At the DFT-PBEsol level, C15 ZrMn2 (space group Fd-3m) shows a density of 8.041 g/cm^3, a ⟨d$_{NN}$⟩ of 2.590 Å, an a of 6.926 Å and an average distance from the Zr site to its 16 nearest neighbors of 2.903 Å.

According to DFT (LDA), trigonal PbAs$_2$O$_6$ (space group P$\bar{3}$1m) (at 7.5 gigapascals) has a calculated smallest valence-to-conduction band gap at the same k-point of 2.511 eV.

At the PET-OMat-S (machine-learned potential) level, Mg3Y2CuAu (space group Amm2) shows an average volume per atom of 23.4 A^3/atom.

At the HSE06@PBE level, Sn5Ge3O8 (space group P4mm) (+1.5% biaxial strain in the (001) plane) shows a calculated VBM–CBM gap of 0.86 eV.

According to GW (G₀W₀@PBEsol), rock-salt rubidium fluoride (space group Fm$\bar{3}$m) has a calculated VBM–CBM gap of 9.06 eV. In experiments on RbF (Fm-3m), the band gap is 10.3 eV (NaCl structure).

At the DFT (LDA) level, triclinic Al$_5$GaAs$_5$Se (space group P1) shows a density of states N(E) averaged over approximately E$_F$ ± 0.4 eV of 0.341 states/eV per atom.

According to DFT-r2SCAN, chalcopyrite-type zinc silicon phosphide has an a of 5.374 Å, a lattice parameter c of 10.46 Å, a density of 3.418 g/cm^3 and a ⟨d$_{NN}$⟩ of 2.280 Å. Experimentally, it has a = 5.4, c = 10.441 Å (chalcopyrite, 298 K) and a density of 3.39 g/cm³ (X-ray).

At the optB88-vdW level, rhombohedral K$_2$CdSnBr$_6$ (space group R3) shows a m$_e$* of 0.40 mₑ.

At the SevenNet-l3i5 (machine-learned potential) level, Ta4P5 (space group I4/m) shows a lowest zone-center optical phonon frequency (negative if imaginary) of 44.54 cm^-1.

According to DFT-HSE06, monoclinic HfTi$_2$PdNi$_3$Sb$_4$ (space group Pm) has a density of states N(E) averaged over approximately E$_F$ ± 0.4 eV of 0.271 states/eV per atom.

At the DFT-PBEsol level, rhombohedral Cu$_3$NbSe$_3$Te (space group R3m) (remark: without LO-TO splitting) shows a maximum zone-center phonon frequency (no LO-TO splitting) of 312 cm^-1.

At the optPBE-vdW level, tetragonal Np$_2$Rh$_2$Zn (space group P4/mbm) shows a calculated VBM–CBM gap of 0.00 eV.

According to DFT-HSE06, rhombohedral LuBiC$_3$N$_6$ (space group R3) ((0001)-plane biaxial strain: +1%) has an average volume per atom of 16.7 A^3/atom.

At the DFT-r2SCAN level, orthorhombic ScNiNO (space group Pmmm) shows a largest local magnetic moment (spin contribution) of 1.488 μ_B.

According to rSCAN, hexagonal TaSn (space group P6$_3$/mmc) has a density of states N(E) averaged over approximately E$_F$ ± 0.2 eV of 1.085 states/eV per atom.

According to DFT-PBEsol, orthorhombic KFeHf$_2$O$_6$ (space group Amm2) (remark: not the ground state) has a magnetization M of 0.50 Bohr magnetons per atom.

According to MS-PBEl, tetragonal EuCo$_4$P$_3$ (space group P4/mmm) has a density of states N(E) averaged over approximately E$_F$ ± 0.2 eV of 0.501 states/eV per atom, a near-E$_F$ spin polarization of 29.12 % and a largest local magnetic moment (spin contribution) of 6.504 μ_B.

At the DFT-PBEsol level, orthorhombic MgV$_2$O$_4$ (space group Cmcm) (ferromagnetic configuration) shows a magnetization M of 0.46 Bohr magnetons per atom.

According to DFT-HSE06, orthorhombic Na$_2$Bi$_2$O$_2$SSe (space group Cmm2) (ordered Cmm2 structure) (remark: doubtful: it includes the strain energy of another functional's geometry) has a total energy with respect to the P4mm-ordered phase of 1.478 meV per atom.

At the DFT-HSE06 level, monoclinic ordered Hf$_{0.75}$Ti$_{0.25}$RhSi (space group Cc) (remark: doubtful: it includes the strain energy of another functional's geometry) shows a total energy with respect to the Pm-ordered phase of 1.686 meV per atom.

According to DFT (LDA), hexagonal gallium phosphide (at 2 gigapascals) (remark: doubtful) has a m$_e$* of 0.18 mₑ. Measurements on GaP (F-43m) find an electron mass of 0.25 m_e (n-type, cyclotron mass, B along [100], pulsed-field cyclotron resonance).

According to DFT-HSE06, kesterite-type Cu$_2$ZnGeTe$_4$ (uniaxial [001] strain of +1.5%) has a calculated smallest valence-to-conduction band gap at the same k-point of 0.693 eV.

At the PET-OMat-S (machine-learned potential) level, cubic Fe$_3$Ge (space group Pm$\bar{3}$m) shows a Hill shear modulus of 64.40 GPa, a Hill-averaged Young's modulus of 168.7 GPa, a C11 of 193.6 GPa, a C12 of 124.8 GPa, a C44 of 97.89 GPa and a Poisson's ratio ν$_H$ in the Hill approximation of 0.310.

According to SCAN, rhombohedral AlBSb$_2$ (space group R3m) (remark: doubtful: it includes the strain energy of another functional's geometry) has a formation energy from the elements of 0.29 eV/atom.